tantalum indium antimonide Ta₆InSb (Pm-3) by r²SCAN => D(EF) 1.24 per eV per atom
La₅Pd₂In₁₉ intermetallic (P4/mmm) by r²SCAN => D(EF) 0.42 per eV per atom
InGa₂Bi₂ intermetallic (P4/mbm) by r2SCAN+rVV10 => D(EF) 0.40 per eV per atom
Ag3Au7Zn2 (P2/m) by r²SCAN => D(EF) 0.27 per eV per atom
Ni7Rh2Cu2 (P-1) by r²SCAN => D(EF) 0.96 per eV per atom
HfCo₄Pd intermetallic (F-43m) by r²SCAN => D(EF) 1.07 per eV per atom
CaYCu2Ge2 (P-3m1) by r²SCAN => D(EF) 0.35 per eV per atom
Eu₂PdZn intermetallic (Pmc2₁) by r²SCAN => D(EF) 0.64 per eV per atom
lanthanum nickel silicide La₁₁Ni₄Si₆ (C2/m) by r²SCAN => D(EF) 0.57 per eV per atom
zirconium lead germanide Zr₅Pb₃Ge (P6₃/mcm) by r²SCAN => D(EF) 0.56 per eV per atom
CrNiRh₂ intermetallic (I4/mmm) by r²SCAN => D(EF) 1.06 per eV per atom
Ag₄InGa₂ intermetallic (Cmmm) by r²SCAN => D(EF) 0.32 per eV per atom
TiRhPt₆ intermetallic (P4/mmm) by r²SCAN => D(EF) 1.07 per eV per atom
Y₂Pt₃ZnSn₄ intermetallic (P-4m2) by r²SCAN => D(EF) 0.38 per eV per atom
V6CrPt (Amm2) by r²SCAN => D(EF) 0.70 per eV per atom
Lu₅Ir₃ intermetallic (P6₃/mcm) by r²SCAN => D(EF) 0.45 per eV per atom